First-principles data

Crystal & System & Functional & Remark & Result \\
\hline
otherwise clean Si(001)-2×1 & reaction SiHCl* → Si* + HCl(g) (elimination from an adsorbed fragment; the group's Cl leaves with one of its own H atoms) bridging the two atoms of one dimer (Si and Si), 2.36 nm² cell & rev-vdW-DF2//r²SCAN+rVV10 & not checked against measurements; its electronic state is in doubt; the path was followed in a higher electronic state; the products lie above the transition state; the saddle covers only part of the step & energy barrier 0.71 eV \\
SiO$_2$(101) surface (α-cristobalite) bearing 4.9 OH/nm² as single silanols & reaction O-Si(nPr)(OMe)2* + H2O + H2O → O-Si(nPr)(OH)(OMe)* + MeOH + H2O (co-reactant's ligand exchange; following O-H* + Si(nPr)(OMe)3 → O-Si(nPr)(OMe)2* + MeOH; the grafted Si is bonded to one O of the surface), 1.63 nm² surface cell & rev-vdW-DF2//r²SCAN+rVV10 & r2SCAN+rVV10 missed its lab check on barriers & transition-state energy relative to the adsorbed state 1.33 eV; relative energy of the transition state (zero = separated reactants) 0.19 eV; activation energy of the reverse reaction starting from the adsorbed products 1.08 eV; overall energy barrier including desorption (largest rise from any state to a later one) 1.33 eV \\
otherwise H-covered Si(001)-2×1, with its top layer of Ge & reaction Cl* + H* → HCl(g) (recombinative desorption; both atoms leave one Ge atom) with both atoms from the first of two neighbouring top atoms that aren't dimerised (GeH-Cl and GeH-H), 2.36 nm² cell & rev-vdW-DF2//r²SCAN+rVV10 & r2SCAN+rVV10 missed its lab check on barriers & energy barrier 1.63 eV; activation energy of the reverse reaction starting from the adsorbed products 0.63 eV \\